When HoNi6Ge4Si2 (P6/mmm, hexagonal) is calculated with PBE (remark: 4f levels left out), the calculated Eg sampled on the k-grid (possibly larger than the full-zone gap, set to 0 when less than 0.1 eV) is 0.00 eV.

When Ba4VOs2O12 (R-3m) is calculated with r2SCAN, the calculated Eg sampled on the k-grid (possibly larger than the full-zone gap, set to 0 when less than 0.1 eV) is 0.00 eV.

When Tl3NiF6 (Fm-3m, cubic) is calculated with r2SCAN, the calculated Eg sampled on the k-grid (possibly larger than the full-zone gap, set to 0 when less than 0.1 eV) is 0.00 eV.

When Pr6Co16Ge6Si (Fm-3m, cubic) is calculated with PBE (remark: 4f levels left out), the calculated Eg sampled on the k-grid (possibly larger than the full-zone gap, set to 0 when less than 0.1 eV) is 0.00 eV.

We ran PBE on HoCr2Fe10 (Immm, orthorhombic) (remark: 4f levels left out) and found that its calculated Eg sampled on the k-grid (possibly larger than the full-zone gap, set to 0 when less than 0.1 eV) is 0.00 eV.

We ran PBE+U on Mn3NiAs2O9 (C2, monoclinic) and found that its calculated Eg sampled on the k-grid (possibly larger than the full-zone gap, set to 0 when less than 0.1 eV) is 1.49 eV.

When ScNi4As2 (P42/mnm) is calculated with PBE, the calculated Eg sampled on the k-grid (possibly larger than the full-zone gap, set to 0 when less than 0.1 eV) is 0.00 eV.

We ran PBE+U on MnSeO5 (C2/c) and found that its calculated Eg sampled on the k-grid (possibly larger than the full-zone gap, set to 0 when less than 0.1 eV) is 0.00 eV.

We ran PBE on BaSrFe4 (C222_1, orthorhombic) and found that its calculated Eg sampled on the k-grid (possibly larger than the full-zone gap, set to 0 when less than 0.1 eV) is 0.00 eV.

We ran r2SCAN on Na2BaV4O12 (P4/mmm, tetragonal) and found that its calculated Eg sampled on the k-grid (possibly larger than the full-zone gap, set to 0 when less than 0.1 eV) is 2.90 eV.

We ran PBE+U on ScCoNiO4 (Pmc2_1, orthorhombic) and found that its calculated Eg sampled on the k-grid (possibly larger than the full-zone gap, set to 0 when less than 0.1 eV) is 0.32 eV.

We ran r2SCAN on Li4Co3TeO8 (R-3m, rhombohedral) and found that its calculated Eg sampled on the k-grid (possibly larger than the full-zone gap, set to 0 when less than 0.1 eV) is 0.78 eV.